Calculated properties

Bi3ThO4F5 (P4) was studied in r2SCAN, where its formation energy equals -2.63 eV/atom.